Calculated properties

At the HSE06+BSE level, ScCsS2 in P6_3/mmc shows an exciton binding energy (lowest direct state) of 0.580 eV, a lowest optically allowed excitonic transition energy of 2.991 eV and a BSE refractive index at 589 nm of 2.627.